DFT results

compound; symmetry; method; remark; enthalpy of mixing ΔH_mix from the P2/m end members PbSnSSe and ZnSnSSe [meV atom⁻¹]
ZnPbSn2S2Se2; P2/m; DFT-LDA; doubtful: the cell and its end members may not have kept one structure; 57.57